Formula; Symmetry; Case; Functional; Result
Ca2NbO4; Pbam; (011) surface; r²SCAN; surface energy γ 0.96 J m-2
cubic CdGa5O8; F-43m; -; r²SCAN; "minimum ħω_p over polarizations 2.88 eV; ratio of the second-largest to the largest principal plasma energy 1; flat-surface absorptance averaged over the solar spectrum 75 %; visible light transmittance of a film 10 nm thick 93 %; −ε1/ε2 at 633 nm 0.00; reflectance R at λ = 633 nm 8 %"
tetragonal Ni4Cu3Si; I4/mmm; -; r2SCAN, from the Fermi surface; ⟨ħω_p⟩ 5.39 eV
cubic Tl2PdF6; Fm-3m; -; r2SCAN+rVV10; ΔHf -1.81 eV per atom